Computed values

According to PBEsol ΔSCF on r2SCAN+rVV10 geometries, a surface Ti atom (bonded to 5 N, and to Al of the adsorbate; 0.1 Å below the adsorbate-free surface's top heavy atom) beside the adsorbed product of the step AlCl3 → AlCl2* + Cl* on bare TiN(100) (coverage 0.86 per nm²) (remark: its lab check passed, but had no case like this; the product may have lower forms) has a Ti 2p3/2 chemical shift referenced to the substrate's own Ti 2p3/2 line of -0.14 eV.
According to r2SCAN ΔSCF on r2SCAN+rVV10 geometries, a surface Ti atom (bonded to 8 Si, and to F of the adsorbate; level with the adsorbate-free surface's top heavy atom) beside intact adsorbed CF3 on bare C54-TiSi2(001) (coverage 0.64 per nm²) (remark: its lab check passed, but had no case like this; the thin slab distorts; the surface is metastable, as it has a lower form) has a Ti 2p3/2 chemical shift referenced to the substrate's own Ti 2p3/2 line of 0.60 eV, an initial-state contribution to the substrate-referenced titanium 2p3/2 binding-energy shift of 0.96 eV and a screening component of the substrate-referenced titanium 2p3/2 binding-energy shift of -0.36 eV.
At the PBEsol ΔSCF on r2SCAN+rVV10 geometries level, a surface Ti atom (bonded to 5 O, and to F of the adsorbate; 1.3 Å below the adsorbate-free surface's top heavy atom; one of 2 alike) beside reacted F2 (split into 2 × F (on Ti)) on hydroxylated anatase TiO<sub>2</sub>(001) at a terminal OH coverage of 4.7 nm⁻² (areal coverage of 0.78 per square nanometer) (remark: its lab check passed, but had no case like this; the real surface's full reconstruction is left out; other products may be lower; less sure for a transition metal in a compound) shows a Ti 2p3/2 chemical shift referenced to the substrate's own Ti 2p3/2 line of 0.02 eV.